DFT results

100 nm thick Ge layer doped with 4×10²⁰ cm⁻³ Ga on a substrate with 1×10¹⁶ cm⁻³ Sb after annealing for 0.069 s at 780 °C was studied in VASP (r2SCAN) with the Fermi model, where its activated dopant concentration at the surface equals 39.8 10¹⁹ cm⁻³.